formula	symmetry	functional	result
tetragonal Tl<sub>2</sub>YEu	P4/mmm	DFT-r2SCAN	Tl 6s orbital occupancy per atom 1.3; centre of gravity of the occupied Tl 6s states with respect to the Fermi energy -6.86 eV; Tl 6p orbital occupancy per atom 2.1; centre of gravity of the occupied Tl 6p states with respect to the Fermi energy -1.75 eV
rhombohedral GaPt<sub>2</sub>Sc<sub>4</sub>	R-3m	DFT-r2SCAN	Sc 3d orbital occupancy per atom 1.8; centre of gravity of the occupied Sc 3d states with respect to the Fermi energy -2.29 eV; Pt 5d orbital occupancy per atom 8.9; centre of gravity of the occupied Pt 5d states with respect to the Fermi energy -4.05 eV; Ga 4s orbital occupancy per atom 1.3; centre of gravity of the occupied Ga 4s states with respect to the Fermi energy -6.59 eV
BaCaPCl	R3m	r2SCAN+rVV10	Ba 5p orbital occupancy per atom 6.0; occupied Ba 5p band centre relative to the VBM -12.70 eV; P 3p orbital occupancy per atom 5.0; occupied P 3p band centre relative to the VBM -0.52 eV; Cl 3p orbital occupancy per atom 5.8; occupied Cl 3p band centre relative to the VBM -4.68 eV
monoclinic Bi<sub>4</sub>Ba<sub>8</sub>O<sub>17</sub>	Cm	DFT-r2SCAN	O 2p orbital occupancy per atom 5.2; occupied O 2p band centre relative to the VBM -2.24 eV
orthorhombic Ga<sub>3</sub>Zn<sub>2</sub>Ba<sub>3</sub>	Cmcm	DFT-r2SCAN	Ba 5p orbital occupancy per atom 6.0; centre of gravity of the occupied Ba 5p states with respect to the Fermi energy -14.01 eV; Zn 3d orbital occupancy per atom 10; centre of gravity of the occupied Zn 3d states with respect to the Fermi energy -7.25 eV; Ga 4s orbital occupancy per atom 1.6; centre of gravity of the occupied Ga 4s states with respect to the Fermi energy -5.68 eV
monoclinic YTl<sub>3</sub>Se<sub>3</sub>	P2<sub>1</sub>/m	r2SCAN+rVV10	Tl 6s orbital occupancy per atom 1.8; occupied Tl 6s band centre relative to the VBM -4.68 eV; Tl 6p orbital occupancy per atom 1.1; Y 4d orbital occupancy per atom 1.8; Se 4p orbital occupancy per atom 4.6; occupied Se 4p band centre relative to the VBM -1.99 eV
tetragonal RhMnYSi<sub>2</sub>	I-4m2	DFT-r2SCAN	Si 3p orbital occupancy per atom 3.0; centre of gravity of the occupied Si 3p states with respect to the Fermi energy -3.63 eV
trigonal PdBa<sub>3</sub>Te<sub>2</sub>O<sub>9</sub>	P-3m1	DFT-r2SCAN	Ba 5p orbital occupancy per atom 5.9; centre of gravity of the occupied Ba 5p states with respect to the Fermi energy -12.80 eV; Pd 4d orbital occupancy per atom 8.5; centre of gravity of the occupied Pd 4d states with respect to the Fermi energy -2.83 eV; Te 5s orbital occupancy per atom 1.1; centre of gravity of the occupied Te 5s states with respect to the Fermi energy -9.82 eV